First-principles data

Bi-substituted SiGe (F-43m, 3.12% Bi occupancy on the Si site, 7.3×10²⁰ cm⁻³), non-SOC calculation, ordered alloy host at its undoped r2SCAN lattice constants, periodic neutral impurity array / HSE06 on r2SCAN geometries (remark: not checked against measurements) / E$_c$(L) − E$_{CBM}$ in the undoped host 0.427 eV / shift of the L-point conduction band valley relative to E$_C$ after doping 0.016 eV
non-crystalline SiOCN with 11 atom % H (represented by Si$_{40}$O$_{40}$N$_{18}$C$_{10}$H$_{14}$), one Xe atom, at the diffusion bottleneck of one supercell, ring containing 8 Si, 1 C, 2 N and 5 O, centred 2.14 Å from the nearest atom of the undistorted network, closest approach Xe···H 2.49 Å / PBE0-D3(BJ) on r2SCAN+rVV10 geometries (remark: not checked against measurements; the glass is a bond-switching model) / overall permeation barrier along the optimal minimum-energy path (MEP) through the glass, referenced to the isolated gas species 1.37 eV / migration barrier from the lowest-energy site to the highest saddle point on the most favorable path through the glass 1.63 eV
OH-terminated amorphous Al$_2$O$_3$ (7.2 OH nm⁻²), reaction Mo(CO)6 → Mo(CO)5* + CO at a full inhibitor layer of (dimethylamino)trimethylsilane (bound by SiMe3(NMe2) + H* → SiC3H9* + C2H7N; 2.7 per nm²), less one molecule per cell,, at a gas pressure of 10 Pa, in a 1.11 nm² simulation cell / transition-state theory on r2SCAN+rVV10 (remark: not checked against measurements; one patch of a glass that a learned potential made; the slab has a lower form; with estimated vibrations) / log10 of the site-normalised net rate (s⁻¹) at 150 °C, parallel reactions not considered -9.1 / log10 of the site-normalised net rate (s⁻¹) at 250 °C, parallel reactions not considered -7.6 / log10 of the site-normalised net rate (s⁻¹) at 350 °C, parallel reactions not considered -6.5
gas-phase dissociative electron attachment e⁻ + 1-C6H12 → nPr + allyl⁻, parent molecule: 1-hexene, allyl: allyl radical / CCSD(T)//ωB97X-D3(BJ) (remark: not checked against measurements) / 0 K thermochemical threshold energy 2.69 eV
zinc-blende aluminum arsenide, substitutional C impurity at the As site, q = -1, no scattering by free electrons or holes / r2SCAN + T-matrix and Boltzmann transport (remark: this method missed its lab check on dopants that give free carriers; the defect's scattering is probably a little low) / 300 K lattice thermal conductivity at a defect density of 1E17 cm-3 100 W/m-K / phononic thermal conductivity at 300 K with 1 × 10¹⁸ defects per cubic centimeter 98.4 W/m-K / phononic thermal conductivity at 300 K with 1 × 10¹⁹ defects per cubic centimetre 84.4 W/m-K / lattice contribution to the thermal conductivity at 300 K with 1 × 10²⁰ defects per cm³ 47.2 W/m-K / κ$_L$ at 300 K with 1 × 10²¹ defects/cm³ 18.1 W/m-K
5-atom tungsten cluster on the bare (0001) face of β-Si$_3$N$_4$, most favorable adsorption geometry found, cluster unreacted with the surface / PBEsol (remark: the same calculation in r2SCAN+rVV10 missed its lab check; an atom lies within the surface; rests on an intact structure that is metastable against reacting with the surface; the surface is metastable, as it has a lower form; the flat form isn't level) / E_3 + E_2 − E$_N$ (adsorbed clusters, N the total number of atoms) -1.30 eV
RuCp2 adsorbed on Ru(0001) precovered with 3.8 NH per nm², A = 1.59 nm² / rev-vdW-DF2 (remark: this method missed its lab check on clean surfaces; it binds differently on the clean surface) / change in adsorption energy relative to the clean surface (positive = weaker binding) 0.41 eV
glassy Ga$_2$O$_3$, Ga atom (bonded to 5 O at 1.85 to 2.11 Å), defect-free, melt-quenched sample 1 / LAK on r2SCAN geometries (remark: such values missed their lab check; a learned potential made the glass) / quadrupole interaction constant C_Q of the ⁷¹Ga nucleus -21.3 MHz